B4N3As in P-6m2, no. 187 by PBE+D3(BJ) → mass density 2.936 g cm⁻³, mean nearest-neighbour distance 1.621 angstrom, unit-cell parameter a 2.808 angstrom, cell length c 13.27 angstrom, mean bond length between the As site and its 3 nearest neighbours 1.621 angstrom
Cd6S4SeTe in P3m1 by Stillinger-Weber (force field) → average volume per atom 27 Å3/atom
CsLuS2O8 in C2/m, +1.5% biaxial strain in the (100) plane by MACE-MPA-0+D3(BJ) (machine-learned potential) → average volume per atom 18 Å3/atom
CdHgZn6S8 in P3m1, no. 156 by Stillinger-Weber (force field) → bulk modulus K 82 GPa
CaTiMn4Si4 in C2/m, no. 12 by DFT-PBEsol → magnetic moment 0.7 μB per atom
Fe3Ni5 in Pmm2, no. 25, +1% biaxial strain parallel to (001), zero out-of-plane strain by DFT (LDA) → magnetic moment 1.4 μB per atom
Pb2Zr2P3Cl3 in P-6m2, no. 187 by PET-MAD-S 1.6 (machine-learned potential) → average volume per atom 23 Å3/atom
wurtzite CdS in P63mc, +1% biaxial strain in the (10-10) plane by Stillinger-Weber (force field) → elastic strain energy 2.039 meV/atom, mean biaxial stress (tension positive) 1.291 GPa